Formula; Symmetry; Case; Method; Result
orthorhombic AsGa4NP2; Pmm2, orthorhombic; in the Al4NP2As lattice; DFT-HSE06; "⟨dNN⟩ 2.233 angstrom; mean first-shell distance at the Ga site 2.246 angstrom"
Ru2NiSnSi2; P4/mmm; on the lattice of Ru2NiGeSi2; DFT-r2SCAN; "⟨dNN⟩ 2.480 angstrom; average nearest-neighbor distance at the 8-coordinate Sn site 2.716 angstrom"
rhombohedral AlCu4; R-3m, rhombohedral; applied [0001]–[11-20] shear of +5.4%; DFT-PBEsol; "⟨dNN⟩ 2.474 angstrom; minimum first-shell distance around Cu 2.459 angstrom; distance from Cu to its farthest first-shell neighbor 2.629 angstrom"
orthorhombic Co3Cu6TiZr2; Fmmm, orthorhombic; +1.6% equibiaxial strain in (001), other strain components zero; DFT-r2SCAN; "⟨dNN⟩ 2.468 angstrom; minimum first-shell distance around Ti 2.412 angstrom; distance from Ti to its farthest first-shell neighbor 2.733 angstrom"
monoclinic ordered Hf0.5Ti0.5S1.5Se0.5; Cm, monoclinic; in the HfZrS3Se lattice; r2SCAN+D3(BJ); "⟨dNN⟩ 2.505 angstrom; average nearest-neighbor distance at the 6-coordinate Ti site 2.500 angstrom"
orthorhombic Al6PtRu5; Cmmm, orthorhombic; in the PtNi5Al6 lattice; DFT-r2SCAN; "⟨dNN⟩ 2.491 angstrom; average nearest-neighbor distance at the 8-coordinate Ru site 2.507 angstrom"
trigonal ordered Ge0.2Sn0.8S1.4Se0.6; P3m1, trigonal; in the ZrSn4S7Se3 lattice; r2SCAN+rVV10; "⟨dNN⟩ 2.591 angstrom; average nearest-neighbor distance at the 6-coordinate Ge site 2.552 angstrom"
orthorhombic BaCu3O4; Cmmm, orthorhombic; uniaxial strain ∥ [001]: +2.25%, transverse dimensions constant; DFT-r2SCAN; "⟨dNN⟩ 2.037 angstrom; minimum first-shell distance around Ba 2.837 angstrom; distance from Ba to its farthest first-shell neighbor 2.837 angstrom"
monoclinic S4Se2TaW2; Cm, monoclinic; applied [100]–[010] shear of +2.25%; rev-vdW-DF2; "⟨dNN⟩ 2.449 angstrom; minimum first-shell distance around W 2.402 angstrom; distance from W to its farthest first-shell neighbor 2.558 angstrom"
cubic CoRuV6; Pm-3, cubic; uniaxial strain ∥ [001]: +1%, transverse dimensions constant; DFT-r2SCAN; "⟨dNN⟩ 2.400 angstrom; minimum first-shell distance around Co 2.616 angstrom; distance from Co to its farthest first-shell neighbor 2.637 angstrom"
tetragonal As2In3NaSe2; P-4m2, tetragonal; in the CuIn3As2Se2 lattice; DFT-PBEsol; "⟨dNN⟩ 2.562 angstrom; average nearest-neighbor distance at the 4-coordinate Na site 2.627 angstrom"
trigonal Ag2BaMgNb2O8; P-3, trigonal; in the BaMgAg2As2O8 lattice; DFT-r2SCAN; "⟨dNN⟩ 1.976 angstrom; average nearest-neighbor distance at the 4-coordinate Nb site 1.841 angstrom"
rhombohedral HgPb2Te5Zn2; R3m, rhombohedral; in the Cd2HgZn2Te5 lattice; DFT-r2SCAN; "⟨dNN⟩ 2.731 angstrom; average nearest-neighbor distance at the 4-coordinate Pb site 2.991 angstrom"
monoclinic In3S4; C2/m, monoclinic; in the Bi3S4 lattice; r2SCAN+rVV10; "⟨dNN⟩ 2.674 angstrom; average nearest-neighbor distance at the 6-coordinate In site 2.819 angstrom"
monoclinic CSi5; P2/m, monoclinic; -2.25% equibiaxial strain in (001), other strain components zero; DFT-r2SCAN; "⟨dNN⟩ 2.062 angstrom; minimum first-shell distance around C 1.622 angstrom; distance from C to its farthest first-shell neighbor 1.622 angstrom"
monoclinic O8Pb2V3; C2/m, monoclinic; in the Pb2Ti3O8 lattice; DFT-r2SCAN; "⟨dNN⟩ 1.959 angstrom; average nearest-neighbor distance at the 6-coordinate V site 1.959 angstrom"